First-principles data

With GLLB-SC, we obtain for GeBiSb3Te7 [P3m1] a hole conductivity effective mass (directional harmonic mean) of 0.053 m₀. Calculations on BaSrTi2O6 [P4/mmm] (+1% uniaxial strain along [001], other dimensions held) with DFT (PBEsol) (remark: doubtful) yield a hole conductivity effective mass (directional harmonic mean) of 1.163 m₀. With PBE+D3, we obtain for Al4Te2SeS [P3m1] a hole conductivity effective mass (directional harmonic mean) of 0.424 m₀. Calculations on ZrHfSi2O8 [I-4] (uniaxial strain ∥ [001]: +2%, transverse dimensions constant) with DFT (PBE) yield a hole conductivity effective mass (directional harmonic mean) of 1.547 m₀.